First-principles data

Crystal & Symmetry & Case & Functional & Electron effective mass [electron masses] \\
\hline
BaLa$_2$MgS$_5$ & I4/mcm, No. 140 & ε_[110] = -2%, uniaxial & GGA-PBEsol & 0.46 \\